Computed values

transition-state theory on optB88-vdW//r2SCAN+rVV10 run on pristine TiN(100), reaction MeSH → SMe* + H* (by S-H scission, with the H going to the surface's N; MeSH = methanethiol), at a gas pressure of 10 Pa, in a 1.16 nm² simulation cell (remark: r2SCAN+rVV10 missed its lab check on sticking probabilities; with estimated vibrations) finished: log10 of the first-order rate constant for reaction of the adsorbed species, in s⁻¹, at 250 °C = 10.1
transition-state theory on optB88-vdW//r2SCAN+rVV10 run on amorphous Al2O3 with 7.2×10¹⁴ OH/cm², reaction SiMe2Cl2 → SiMe2Cl* + Cl* (SiMe2Cl2 = dichlorodimethylsilane), at a gas pressure of 10 Pa, in a 1.11 nm² simulation cell (remark: r2SCAN+rVV10 missed its lab check on sticking probabilities; a lower path may exist; one patch of a glass that a learned potential made; the slab has a lower form; with estimated vibrations) finished: log10 of the first-order rate constant for reaction of the adsorbed species, in s⁻¹, at 250 °C = 1.2